MgGa2HfO6 [R3] by hybrid DFT (HSE06) → electron effective mass 0.37 m0
K2HgSnSe4 [I-42m], at 1 GPa by LC-ωPBE → calculated band gap 7.0 eV [measured: K2HgSnSe4 (tetragonal) at ambient pressure: band gap 2.01 eV]
Cs2SeI4 [I4/mmm], +1.5% biaxial strain in the (001) plane by TM → E_strained − E_unstrained 0.889 meV/atom, average in-plane stress (σ_xx + σ_yy)/2 (tensile > 0) 0.201 GPa
RhPtSi [F-43m] by DFT (PBEsol) → E_f -0.8 eV per atom
SrAu2AgAl2 [C2/m] by hybrid DFT (HSE06) → average DOS within approximately ±0.4 eV of the Fermi level 0.297 states/eV per atom
TiNb2CN2 [P3m1] by DFT (PBEsol) → transverse sound velocity v_t of the polycrystalline aggregate 4.643 km s⁻¹, Θ_D (elastic) 701.7 K
CsIrTe2 [R-3m] by DFT (r2SCAN) → E_f -0.6 eV per atom
K3TeO3F3 [R3] by DFT (r2SCAN) (remark: doubtful: two programs disagree under PBEsol) → V/N 17 Å^3/atom
Sr3Ca5As4 [C2] by PBEsol+D3(BJ) → calculated band gap 0.0 eV
MnCo2Ga3 [P4/mmm], -2.4% biaxial strain in the (110) plane by hybrid DFT (HSE06) → V/N 13 Å^3/atom
SrMgPd2Zn2 [P-3m1] by DFT (PBEsol) (remark: without LO-TO splitting) → highest-frequency Γ mode without LO–TO splitting 244 cm⁻¹
Sc2InAlN4 [R-3m], -1% uniaxial strain along [0001] by DFT (r2SCAN) → V/N 11 Å^3/atom
RuCuP [F-43m] by BLYP → C44 46.84 GPa, ν_VRH 0.361, longitudinal sound speed in the polycrystalline material 5.333 km s⁻¹, transverse sound velocity v_t of the polycrystalline aggregate 2.490 km s⁻¹, Θ_D (elastic) 341.2 K
Ru5Ga [Cmmm], on the lattice of Fe5Ga by DFT (r2SCAN) (remark: without LO-TO splitting) → highest-frequency Γ mode without LO–TO splitting 357 cm⁻¹
PdAu2Zn [P4mm] by DFT (PBEsol) → calculated band gap 0.0 eV
DySBr [Pmmn] by HSE06+D3(BJ) → maximum local spin moment 4.990 μ_B
CoPdAgIn [Pmmm], +3% shear strain between [001] and [010] by v2-sregTM → calculated band gap 0.0 eV
HfTeH2 [R3m] by mBEEF → calculated minimum direct energy gap 1.006 eV
LaSO [Cmce] by DFT (PBEsol) → softest optical mode frequency at q = 0 (negative if unstable) 59.47 cm⁻¹, Tr(κ_L)/3 at room temperature 5.281 W/(m·K), κ_l,avg (300 K, no isotope scattering) 5.291 W/(m·K)
AgLiSn2Br6 [R3] by PET-OMat-S (machine-learned potential) → softest optical mode frequency at q = 0 (negative if unstable) 29.42 cm⁻¹
AuIn3P2Se2 [P-4m2] by MACE-MPA-0 (machine-learned potential) (remark: without LO-TO splitting) → highest-frequency Γ mode without LO–TO splitting 304 cm⁻¹
Hf8CuRuRh2 [I4/mmm] by DFT (r2SCAN) → crystal density 13.43 g/cm³, mean nearest-neighbour (NN) spacing 2.815 Å, lattice constant a 4.585 Å, mean Hf-site bond distance (CN = 14) 3.099 Å
ZnAgSb [P4/nmm] by r2SCAN-L (remark: doubtful: it includes the strain energy of another functional's geometry) → E_f 0.1 eV per atom
β-Ge3N4 [P63/m], -3% biaxial strain in the (10-10) plane by M05-2X → calculated band gap 7.3 eV